At the r²SCAN with spin–orbit coupling level, Ca4SbAsO [I4mm, No. 107] shows an undoped Seebeck coefficient at 600 K of -304 uV/K.
At the r²SCAN with spin–orbit coupling level, W3MoS8 [P-6m2] (remark: The undoped crystal's own electrons and holes change the coefficient by 10 μV/K or more up to 10¹⁸ per cm³ at 900 K, and the second set's often at heavier doping and lower temperature too. Those values hang on the gap, and on giving electrons and holes the same relaxation time. r2SCAN usually makes a gap too narrow. HSE06 gives these bands a gap of 1.29 eV) shows an a-axis Seebeck coefficient αa (undoped, T = 600 K) of -109 uV/K, an intrinsic Scc(600 K) of 474 uV/K and an intrinsic Scc(900 K) of 302 uV/K.